Computed values

a-Si₃N₄ slab terminated by NH₂ (4.3 nm⁻²) and NH (4.3 nm⁻²), reaction [C2H3O2]* + Mo(NtBu)2(NMe2)2 → NMe2* + [C2H3O2]Mo(NtBu)2(NMe2) (Mo(NtBu)2(NMe2)2 = bis(tert-butylimido)bis(dimethylamido)molybdenum) at a full inhibitor layer of acetic acid (bound by AcOH + NH2* → C2H3O2* + NH3; 4.3 per nm²), less one molecule per cell,, 1.16 nm² cell, gas at 10 Pa by transition-state theory on rev-vdW-DF2//r²SCAN+rVV10 (remark: not checked against measurements; an unconfirmed saddle; its edge-sharing tetrahedra may be unusually reactive; one patch of a glass that a learned potential made; the slab has a lower form; with estimated vibrations) → log10 of the net rate per site in s⁻¹, ignoring competing reactions (150 °C) -27.0, log10 of the net rate per site in s⁻¹, ignoring competing reactions (250 °C) -23.1, log10 of the net rate per site in s⁻¹, ignoring competing reactions (350 °C) -20.5
amorphous SiO₂ surface bearing 4.1 OH groups per nm², reaction Mo(CO)6 → Mo(CO)5* + CO at a full inhibitor layer of pivalic acid (bound by tBuCOOH + OH* → C5H9O2* + H2O; 2.8 per nm²), 1.45 nm² cell, gas at 10 Pa by transition-state theory on r²SCAN+rVV10 (remark: not checked against measurements; one patch of a glass that a learned potential made; the slab has a lower form; with estimated vibrations) → log10 of the net rate per site in s⁻¹, ignoring competing reactions (150 °C) -18.6, log10 of the net rate per site in s⁻¹, ignoring competing reactions (250 °C) -15.1, log10 of the net rate per site in s⁻¹, ignoring competing reactions (350 °C) -12.7
bare Cu(111) surface, reaction RuO4 → RuO3* + O* at a full inhibitor layer of HCOOH (bound by HCOOH → CHO2* + ½ H2; 6.7 per nm²), 1.48 nm² cell, gas at 10 Pa by transition-state theory on optB88-vdW//r²SCAN+rVV10 (remark: not checked against measurements; a surface atom is drawn up, over an unknown barrier; an unconfirmed saddle; the inhibitors move aside, over an unknown barrier; the product can fall back, so it assumes a further step that takes 1 s; with estimated vibrations) → log10 of the net rate per site in s⁻¹, ignoring competing reactions (150 °C) -3.9, log10 of the net rate per site in s⁻¹, ignoring competing reactions (250 °C) -5.1, log10 of the net rate per site in s⁻¹, ignoring competing reactions (350 °C) -6.2
amorphous Al₂O₃ surface bearing 7.2 OH groups per nm², reaction O-H* + MoCl5 → O-MoCl4* + HCl at a full inhibitor layer of hexanethiol (bound by HexSH + OH* → C6H13S* + H2O; 4.5 per nm²), less one molecule per cell,, 1.11 nm² cell, gas at 10 Pa by transition-state theory on r²SCAN+rVV10 (remark: not checked against measurements; one patch of a glass that a learned potential made; the slab has a lower form; with estimated vibrations) → log10 of the net rate per site in s⁻¹, ignoring competing reactions (250 °C) -9.9, log10 of the net rate per site in s⁻¹, ignoring competing reactions (400 °C) -8.2, log10 of the net rate per site in s⁻¹, ignoring competing reactions (550 °C) -7.1
bare Ru(0001) surface, reaction C2F3O2* → C2F3O* + O* at a full inhibitor layer of CF3COOH (bound by CF3COOH → C2O2F3* + ½ H2; 6.3 per nm²), 1.57 nm² cell by transition-state theory on rev-vdW-DF2//r²SCAN+rVV10 (remark: r2SCAN+rVV10 missed its lab check on layers' densities and losses; faster ways of decomposing weren't searched; the loss may only thin the layer; the product can fall back, so it assumes a further step that takes 1 s; the products may lie far above their lowest places) → log10 of the net rate per site in s⁻¹, ignoring competing reactions (150 °C) -10.4, log10 of the net rate per site in s⁻¹, ignoring competing reactions (250 °C) -8.4, log10 of the net rate per site in s⁻¹, ignoring competing reactions (350 °C) -7.0, log10 of the net rate per site in s⁻¹, ignoring competing reactions (450 °C) -6.1
amorphous HfO₂ surface bearing 6.7 OH groups per nm², reaction HfCl4 → HfCl3* + Cl* at a full inhibitor layer of bis(dimethylamino)dimethylsilane (bound by SiMe2(NMe2)2 + H* → SiC4H12N* + C2H7N; 1.7 per nm²), 1.19 nm² cell, gas at 10 Pa by transition-state theory on optB88-vdW//r²SCAN+rVV10 (remark: not checked against measurements; includes a rearrangement of the surface; one patch of a glass that a learned potential made; the product can fall back, so it assumes a further step that takes 1 s; with estimated vibrations) → log10 of the net rate per site in s⁻¹, ignoring competing reactions (150 °C) -12.0, log10 of the net rate per site in s⁻¹, ignoring competing reactions (250 °C) -9.5, log10 of the net rate per site in s⁻¹, ignoring competing reactions (350 °C) -7.8
bare W(110) surface, reaction HfCp(NMe2)3 → Hf(C5H5)(NMe2)2* + NMe2* (HfCp(NMe2)3 = (cyclopentadienyl)tris(dimethylamido)hafnium) at a full inhibitor layer of isopropanol (bound by iPrOH → C3H7O* + ½ H2; 4.0 per nm²), 1.48 nm² cell, gas at 10 Pa by transition-state theory on optB88-vdW//r²SCAN+rVV10 (remark: not checked against measurements; a product has no bond to the surface, and might desorb; the product can fall back, so it assumes a further step that takes 1 s; with estimated vibrations) → log10 of the net rate per site in s⁻¹, ignoring competing reactions (150 °C) -34.5, log10 of the net rate per site in s⁻¹, ignoring competing reactions (250 °C) -29.5, log10 of the net rate per site in s⁻¹, ignoring competing reactions (350 °C) -27.6
clean (100)-oriented TiN surface, reaction Mo(NtBu)2(NMe2)2 → Mo(NtBu)2(NMe2)* + NMe2* (Mo(NtBu)2(NMe2)2 = bis(tert-butylimido)bis(dimethylamido)molybdenum) at a full inhibitor layer of butanethiol (bound by BuSH → C4H9S* + ½ H2; 5.6 per nm²), less one molecule per cell,, 1.78 nm² cell, gas at 10 Pa by transition-state theory on r²SCAN+rVV10 (remark: not checked against measurements; a surface atom is drawn up, over an unknown barrier; from a constrained structure, not a true saddle; its electronic state is in doubt; the final products' energy is unknown; the reference layer relaxed to a lower form; with estimated vibrations) → log10 of the net rate per site in s⁻¹, ignoring competing reactions (150 °C) -63.3, log10 of the net rate per site in s⁻¹, ignoring competing reactions (250 °C) -52.6, log10 of the net rate per site in s⁻¹, ignoring competing reactions (350 °C) -45.3
amorphous MoO3 with 4.1 OH per nm² (a model of molybdenum's native oxide), reaction RuO4 → RuO4 (which only trades O with the surface, and is left with no bond to it), 1.46 nm² cell, gas at 10 Pa by transition-state theory on optB88-vdW//r²SCAN+rVV10 (remark: r2SCAN+rVV10 missed its lab check on sticking probabilities; a product has no bond to the surface, and might desorb; an upper limit; from a constrained structure, not a true saddle; one patch of a glass that a learned potential made; the product can fall back, so it assumes a further step that takes 1 s; with estimated vibrations) → log10 of the net rate per site in s⁻¹, ignoring competing reactions (150 °C) -6.6, log10 of the net rate per site in s⁻¹, ignoring competing reactions (250 °C) -7.2, log10 of the net rate per site in s⁻¹, ignoring competing reactions (350 °C) -7.9, log10 of the net rate per site in s⁻¹, ignoring competing reactions (450 °C) -8.4
model native oxide of Cu: Cu₂O(100), bridging OH coverage 5.6 per nm², reaction HfCl4 → HfCl3* + Cl* at a full inhibitor layer of bis(dimethylamino)dimethylsilane (bound by SiMe2(NMe2)2 + H* → SiC4H12N* + C2H7N; 1.4 per nm²), 1.43 nm² cell, gas at 10 Pa by transition-state theory on HSE06-D3(BJ)//r²SCAN+rVV10 (remark: not checked against measurements; in the adsorbed product the ligand only bridges to the surface; no saddle was found; the product can fall back, so it assumes a further step that takes 1 s; the products lie above the transition state; with estimated vibrations) → log10 of the net rate per site in s⁻¹, ignoring competing reactions (150 °C) -4.5, log10 of the net rate per site in s⁻¹, ignoring competing reactions (250 °C) -3.4, log10 of the net rate per site in s⁻¹, ignoring competing reactions (350 °C) -2.9
bare Mo(110) surface, reaction [C4H9S]* + GaMe3 → Me* + [C4H9S]GaMe2 (GaMe3 = trimethylgallium) at a full inhibitor layer of butanethiol (bound by BuSH → C4H9S* + ½ H2; 5.9 per nm²), less one molecule per cell,, 1.54 nm² cell, gas at 10 Pa by transition-state theory on r²SCAN+rVV10 (remark: not checked against measurements; from a constrained structure, not a true saddle; the top may be a constrained point on the way into the layer; with estimated vibrations) → log10 of the net rate per site in s⁻¹, ignoring competing reactions (150 °C) -11.3, log10 of the net rate per site in s⁻¹, ignoring competing reactions (250 °C) -9.4, log10 of the net rate per site in s⁻¹, ignoring competing reactions (350 °C) -8.0